First-principles data

PdTeO3 in P21/m, no. 11 (under biaxial strain of -1% in the (001) plane) was studied in evGW0@PBEsol, where its threshold energy for strong absorption (10 per micrometer) equals 2.791 eV, its reflectance at 589 nm equals 19.78 %, its optical constant n at 589 nm equals 2.601, its optical constant k at λ = 589 nm equals 0.037, its optical constant n at 193 nm equals 2.151 and its optical constant k at λ = 193 nm equals 1.262.

Within PBEsol, Sc2VAsO8 in Amm2, no. 38 (under biaxial strain of +1.5% in the (001) plane) is found to have a threshold energy for strong absorption (10 per micrometer) of 3.695 eV, a reflectance at 589 nm of 14.91 %, an optical constant n at 589 nm of 2.258, an optical constant k at λ = 589 nm of 0.000, an optical constant n at 193 nm of 2.088 and an optical constant k at λ = 193 nm of 1.229.

Within MN15-L, 2H-YCuO2 is found to have a threshold energy for strong absorption (10 per micrometer) of 3.035 eV, a reflectance at 589 nm of 16.21 %, an optical constant n at 589 nm of 2.348, an optical constant k at λ = 589 nm of 0.000, an optical constant n at 193 nm of 2.181 and an optical constant k at λ = 193 nm of 0.703.

Within r2SCAN, Ag4InGaAl2S8 in Amm2, no. 38 is found to have a threshold energy for strong absorption (10 per micrometer) of 3.341 eV, a reflectance at 589 nm of 19.70 %, an optical constant n at 589 nm of 2.593, an optical constant k at λ = 589 nm of 0.090, an optical constant n at 193 nm of 2.599 and an optical constant k at λ = 193 nm of 1.531.

Within PBEsol, Ba3ZnSe4 in R-3c (+0.8% uniaxial strain along [0001]) is found to have a threshold energy for strong absorption (10 per micrometer) of 2.857 eV, a reflectance at 589 nm of 23.90 %, an optical constant n at 589 nm of 2.912, an optical constant k at λ = 589 nm of 0.058, an optical constant n at 193 nm of 1.553 and an optical constant k at λ = 193 nm of 2.142.

cubic KNbO3 (uniaxially strained by -0.5% along [001]) was studied in r2SCAN, where its threshold energy for strong absorption (10 per micrometer) equals 2.833 eV, its reflectance at 589 nm equals 20.05 %, its optical constant n at 589 nm equals 2.622, its optical constant k at λ = 589 nm equals 0.000 and its optical constant n at 193 nm equals 1.340. As measured, unstrained KNbO3 (Amm2) has a refractive index of 2.23.

Within r2SCAN+rVV10, Mo3WO12 in Cm, no. 8 is found to have a threshold energy for strong absorption (10 per micrometer) of 3.310 eV, a reflectance at 589 nm of 20.45 %, an optical constant n at 589 nm of 2.651, an optical constant k at λ = 589 nm of 0.001, an optical constant n at 193 nm of 1.709 and an optical constant k at λ = 193 nm of 1.353.

KRbCu2C4 in P4/mmm was studied in M08-HX, where its threshold energy for strong absorption (10 per micrometer) equals 5.254 eV, its reflectance at 589 nm equals 7.259 %, its optical constant n at 589 nm equals 1.738, its optical constant k at λ = 589 nm equals 0.000, its optical constant n at 193 nm equals 1.888 and its optical constant k at λ = 193 nm equals 0.891.

Tl2ZnF4 in I4/mmm, no. 139 (under biaxial strain of -2% in the (001) plane) was studied in HSE06, where its threshold energy for strong absorption (10 per micrometer) equals 4.890 eV, its reflectance at 589 nm equals 7.988 %, its optical constant n at 589 nm equals 1.788, its optical constant k at λ = 589 nm equals 0.000, its optical constant n at 193 nm equals 1.861 and its optical constant k at λ = 193 nm equals 0.973.

Within AK13, CdO in R3m is found to have a threshold energy for strong absorption (10 per micrometer) of 2.460 eV, a reflectance at 589 nm of 12.39 %, an optical constant n at 589 nm of 1.990, an optical constant k at λ = 589 nm of 0.381, an optical constant n at 193 nm of 1.607 and an optical constant k at λ = 193 nm of 0.577. When CdO (Fm-3m) is measured, the refractive index is 2.49 (at 670.8 nm, 298 K).

Within DD-r2SCANH, Ba2ZnF6 in I4/mmm, no. 139 is found to have a threshold energy for strong absorption (10 per micrometer) of 10.99 eV, a reflectance at 589 nm of 3.707 %, an optical constant n at 589 nm of 1.477, an optical constant k at λ = 589 nm of 0.000, an optical constant n at 193 nm of 1.534 and an optical constant k at λ = 193 nm of 0.000.

Within revTPSS, In4GaP3As2 in Imm2, no. 44 is found to have a threshold energy for strong absorption (10 per micrometer) of 1.888 eV, a reflectance at 589 nm of 39.64 %, an optical constant n at 589 nm of 4.245, an optical constant k at λ = 589 nm of 0.788, an optical constant n at 193 nm of 1.166 and an optical constant k at λ = 193 nm of 2.498.

SiC in P3m1 (+1.5% shear strain between [11-20] and [0001]) was studied in SCAN0, where its threshold energy for strong absorption (10 per micrometer) equals 6.564 eV, its reflectance at 589 nm equals 17.24 %, its optical constant n at 589 nm equals 2.420, its optical constant k at λ = 589 nm equals 0.000, its optical constant n at 193 nm equals 3.227 and its optical constant k at λ = 193 nm equals 0.120. Experiment gives unstrained SiC (wurtzite, P63mc) a refractive index of 2.648 (at 589.5 nm).

Li2AgF3 in P-3m1, no. 164 (under an applied pressure of 4.5 GPa) was studied in r2SCANh, where its threshold energy for strong absorption (10 per micrometer) equals 5.311 eV, its reflectance at 589 nm equals 6.310 %, its optical constant n at 589 nm equals 1.671, its optical constant k at λ = 589 nm equals 0.000, its optical constant n at 193 nm equals 1.802 and its optical constant k at λ = 193 nm equals 0.619.

orthorhombic SiS2 (under biaxial strain of -4.5% in the (010) plane) was studied in TASK, where its threshold energy for strong absorption (10 per micrometer) equals 5.399 eV, its reflectance at 589 nm equals 11.03 %, its optical constant n at 589 nm equals 1.995, its optical constant k at λ = 589 nm equals 0.000, its optical constant n at 193 nm equals 2.609 and its optical constant k at λ = 193 nm equals 0.232.

Ca2TeSe2 in I4/mmm, no. 139 was studied in PBE0, where its threshold energy for strong absorption (10 per micrometer) equals 3.003 eV, its reflectance at 589 nm equals 23.55 %, its optical constant n at 589 nm equals 2.885, its optical constant k at λ = 589 nm equals 0.000, its optical constant n at 193 nm equals 1.866 and its optical constant k at λ = 193 nm equals 1.504.

wurtzite-derived Mg2PN3 (uniaxially strained by +1.5% along [001]) was studied in N12, where its threshold energy for strong absorption (10 per micrometer) equals 5.215 eV, its reflectance at 589 nm equals 12.73 %, its optical constant n at 589 nm equals 2.110, its optical constant k at λ = 589 nm equals 0.000, its optical constant n at 193 nm equals 2.676 and its optical constant k at λ = 193 nm equals 0.980.

ScB3N4 in Amm2 (Ima2 order) was studied in HSE06, where its threshold energy for strong absorption (10 per micrometer) equals 4.032 eV, its reflectance at 589 nm equals 18.74 %, its optical constant n at 589 nm equals 2.445, its optical constant k at λ = 589 nm equals 0.408 and its optical constant n at 193 nm equals 2.475.

Within MS0, CaO in P63/mmc, no. 194 is found to have a threshold energy for strong absorption (10 per micrometer) of 4.792 eV, a reflectance at 589 nm of 9.987 %, an optical constant n at 589 nm of 1.924, an optical constant k at λ = 589 nm of 0.000, an optical constant n at 193 nm of 2.434 and an optical constant k at λ = 193 nm of 0.621. As measured, CaO (Fm-3m) has a refractive index of 1.83 (at 589.3 nm, 293 K).

AuGaS2 in I-42d, no. 122 was studied in TASK, where its threshold energy for strong absorption (10 per micrometer) equals 2.675 eV, its reflectance at 589 nm equals 23.10 %, its optical constant n at 589 nm equals 2.829, its optical constant k at λ = 589 nm equals 0.231, its optical constant n at 193 nm equals 2.588 and its optical constant k at λ = 193 nm equals 1.213.

CsInBiH in P3m1, no. 156 was studied in sX-LDA, where its threshold energy for strong absorption (10 per micrometer) equals 1.647 eV, its reflectance at 589 nm equals 32.06 %, its optical constant n at 589 nm equals 3.435, its optical constant k at λ = 589 nm equals 0.745, its optical constant n at 193 nm equals 0.741 and its optical constant k at λ = 193 nm equals 1.623.

SrAg2SnS3Se in P1, no. 1 was studied in optPBE-vdW, where its threshold energy for strong absorption (10 per micrometer) equals 2.072 eV, its reflectance at 589 nm equals 29.57 %, its optical constant n at 589 nm equals 3.302, its optical constant k at λ = 589 nm equals 0.496, its optical constant n at 193 nm equals 1.831 and its optical constant k at λ = 193 nm equals 1.954.

Within MN12-L, rhombohedral AgBiSe2 (under an applied pressure of 3 GPa) is found to have a threshold energy for strong absorption (10 per micrometer) of 1.619 eV, a reflectance at 589 nm of 56.60 %, an optical constant n at 589 nm of 6.430, an optical constant k at λ = 589 nm of 2.013, an optical constant n at 193 nm of 1.103 and an optical constant k at λ = 193 nm of 1.560.

K2Au2TiSe4 in C222, no. 21 was studied in TASK, where its threshold energy for strong absorption (10 per micrometer) equals 2.379 eV, its reflectance at 589 nm equals 23.83 %, its optical constant n at 589 nm equals 2.904, its optical constant k at λ = 589 nm equals 0.094, its optical constant n at 193 nm equals 1.876 and its optical constant k at λ = 193 nm equals 0.715.